## rhombohedral Sb2Po2Se (R-3m), start: HSE06
G0W0 from HSE06 with spin-orbit coupling results
G₀W₀ margin of the topological class: 0.60 eV
E_inv (G0W0, negative for inverted bands): -0.86 eV
persistent inversion energy in the single-shot GW approximation: -0.60 eV

## orthorhombic Na2Mg3Pb2 (Ibam), start: HSE06
G0W0 from HSE06 with spin-orbit coupling results
G₀W₀ margin of the topological class: 0.33 eV
E_inv (G0W0, negative for inverted bands): -0.33 eV
persistent inversion energy in the single-shot GW approximation: -0.33 eV

## rhombohedral HfMoC2 (R3m), start: HSE06
G0W0 from HSE06 with spin-orbit coupling results
G₀W₀ margin of the topological class: 0.32 eV

## hexagonal Li2TlBi (P6_3/mmc), start: HSE06
G0W0 from HSE06 with spin-orbit coupling results
G₀W₀ margin of the topological class: 0.42 eV
E_inv (G0W0, negative for inverted bands): -0.60 eV
persistent inversion energy in the single-shot GW approximation: -0.42 eV

## NaGaSn7 (P-43m), start: HSE06
G0W0 from HSE06 with spin-orbit coupling results
G₀W₀ margin of the topological class: 0.57 eV
E_inv (G0W0, negative for inverted bands): -0.57 eV
persistent inversion energy in the single-shot GW approximation: -0.57 eV

## trigonal NaLiInGe (P-3m1), start: HSE06
G0W0 from HSE06 with spin-orbit coupling results
G₀W₀ margin of the topological class: 0.40 eV
E_inv (G0W0, negative for inverted bands): -0.40 eV
persistent inversion energy in the single-shot GW approximation: -0.40 eV

## HfPtGe (Pnma), start: HSE06
G0W0 from HSE06 with spin-orbit coupling results
G₀W₀ margin of the topological class: 1.26 eV
E_inv (G0W0, negative for inverted bands): -2.33 eV
persistent inversion energy in the single-shot GW approximation: -1.26 eV

## NaLiHgGe (P21/m), start: r²SCAN
G0W0's levels and their symmetry (from r2SCAN, with HSE06's spin-orbit coupling) results
G₀W₀ margin of the topological class: 0.49 eV
E_inv (G0W0, negative for inverted bands): -0.70 eV

## rhombohedral InSbTe (R-3m), start: HSE06
G0W0 from HSE06 with spin-orbit coupling results
G₀W₀ margin of the topological class: 0.27 eV
E_inv (G0W0, negative for inverted bands): 0.27 eV

## tetragonal HgIn2GeAs4 (I-42m), start: HSE06
G0W0 from HSE06 with spin-orbit coupling results
G₀W₀ margin of the topological class: 0.13 eV
E_inv (G0W0, negative for inverted bands): -0.18 eV

## SrSn2Bi2As2 (R-3m), start: HSE06
G0W0 from HSE06 with spin-orbit coupling results
G₀W₀ margin of the topological class: 0.06 eV
E_inv (G0W0, negative for inverted bands): -0.59 eV
persistent inversion energy in the single-shot GW approximation: -0.06 eV

## tetragonal In4SnSb2Se (I-42m), start: r²SCAN
G0W0's levels and their symmetry (from r2SCAN, with HSE06's spin-orbit coupling) results
G₀W₀ margin of the topological class: 0.02 eV
E_inv (G0W0, negative for inverted bands): -0.02 eV

## cubic Hg4PoTe3 (P-43m), start: HSE06
G0W0 from HSE06 with spin-orbit coupling results
G₀W₀ margin of the topological class: 1.01 eV
E_inv (G0W0, negative for inverted bands): -1.01 eV
persistent inversion energy in the single-shot GW approximation: -1.01 eV

## orthorhombic Ca2AgAuAs2 (Pmmn), start: HSE06
G0W0 from HSE06 with spin-orbit coupling results
G₀W₀ margin of the topological class: 0.42 eV
E_inv (G0W0, negative for inverted bands): -0.42 eV
persistent inversion energy in the single-shot GW approximation: -0.42 eV

## CdSnSb2 (I-42d), start: r²SCAN
G0W0's levels and their symmetry (from r2SCAN, with HSE06's spin-orbit coupling) results
G₀W₀ margin of the topological class: 0.06 eV
E_inv (G0W0, negative for inverted bands): -0.06 eV

## PbSnS2 (R-3m), start: r²SCAN
G0W0's levels and their symmetry (from r2SCAN, with HSE06's spin-orbit coupling) results
G₀W₀ margin of the topological class: 0.02 eV
E_inv (G0W0, negative for inverted bands): 0.02 eV

## tetragonal ZnSnBi2 (I-42d), start: HSE06
G0W0 from HSE06 with spin-orbit coupling results
G₀W₀ margin of the topological class: 0.03 eV

## cubic Li2AuSb (F-43m), start: HSE06
G0W0 from HSE06 with spin-orbit coupling results
G₀W₀ margin of the topological class: 0.48 eV
E_inv (G0W0, negative for inverted bands): -0.64 eV
persistent inversion energy in the single-shot GW approximation: -0.48 eV

## LiBiPo2 (R-3m), start: HSE06
G0W0 from HSE06 with spin-orbit coupling results
G₀W₀ margin of the topological class: 0.24 eV

## monoclinic Li2HgCdBi2 (P2_1/m), start: HSE06
G0W0 from HSE06 with spin-orbit coupling results
G₀W₀ margin of the topological class: 0.20 eV
E_inv (G0W0, negative for inverted bands): -0.64 eV
persistent inversion energy in the single-shot GW approximation: -0.20 eV

## trigonal NaLiGaGe (P-3m1), start: HSE06
G0W0 from HSE06 with spin-orbit coupling results
G₀W₀ margin of the topological class: 0.02 eV
E_inv (G0W0, negative for inverted bands): 0.02 eV
persistent inversion energy in the single-shot GW approximation: 0.02 eV

## cubic NaZnBi (F-43m), start: HSE06
G0W0 from HSE06 with spin-orbit coupling results
G₀W₀ margin of the topological class: 1.40 eV
E_inv (G0W0, negative for inverted bands): -1.40 eV
persistent inversion energy in the single-shot GW approximation: -1.40 eV

## trigonal SrSn2Sb2As4 (P-3m1), start: HSE06
G0W0 from HSE06 with spin-orbit coupling results
G₀W₀ margin of the topological class: 0.66 eV
E_inv (G0W0, negative for inverted bands): -0.66 eV
persistent inversion energy in the single-shot GW approximation: -0.66 eV

## NaGaSn (P63mc), start: HSE06
G0W0 from HSE06 with spin-orbit coupling results
G₀W₀ margin of the topological class: 0.69 eV
E_inv (G0W0, negative for inverted bands): -0.69 eV
persistent inversion energy in the single-shot GW approximation: -0.69 eV

## trigonal NaSrCd2GeBi (P-3m1)
G0W0 from HSE06 with spin-orbit coupling results
G₀W₀ margin of the topological class: 0.06 eV

## orthorhombic CdPo (Pnnm), start: HSE06
G0W0 from HSE06 with spin-orbit coupling results
G₀W₀ margin of the topological class: 0.12 eV
E_inv (G0W0, negative for inverted bands): -0.12 eV

## trigonal MgZnSnSb2Te (P3m1), start: HSE06
G0W0 from HSE06 with spin-orbit coupling results
G₀W₀ margin of the topological class: 0.25 eV
E_inv (G0W0, negative for inverted bands): -0.25 eV
persistent inversion energy in the single-shot GW approximation: -0.25 eV

## trigonal BaCaSn4 (P-3m1), start: HSE06
G0W0 from HSE06 with spin-orbit coupling results
G₀W₀ margin of the topological class: 0.68 eV
E_inv (G0W0, negative for inverted bands): -0.68 eV
persistent inversion energy in the single-shot GW approximation: -0.68 eV

## trigonal BaIn2Ge6As2 (P-3m1), start: HSE06
G0W0 from HSE06 with spin-orbit coupling results
G₀W₀ margin of the topological class: 0.01 eV
E_inv (G0W0, negative for inverted bands): -0.01 eV

## cubic TlBiHg4S4 (F-43m), start: HSE06
G0W0 from HSE06 with spin-orbit coupling results
G₀W₀ margin of the topological class: 0.51 eV
E_inv (G0W0, negative for inverted bands): -0.88 eV
persistent inversion energy in the single-shot GW approximation: -0.51 eV

## MgAgGa3Sb4 (P-43m), start: HSE06
G0W0 from HSE06 with spin-orbit coupling results
G₀W₀ margin of the topological class: 0.65 eV
E_inv (G0W0, negative for inverted bands): -0.65 eV
persistent inversion energy in the single-shot GW approximation: -0.65 eV

## CaSn8 (R-3m), start: HSE06
G0W0 from HSE06 with spin-orbit coupling results
G₀W₀ margin of the topological class: 0.08 eV
E_inv (G0W0, negative for inverted bands): 0.08 eV